Computed values

CoPdNi$_{6}$ [Cmmm], neutral antisite Co on the Ni sublattice (site 2 of 3), calculated in a cell of 32 atoms by GGA-PBEsol -> density of states within about 0.4 eV of the Fermi level 1.359 states/eV per atom, spin polarisation near the Fermi level -66.73 %, net spin moment of the cell 24.89 μB, largest spin moment on one atom 1.817 μB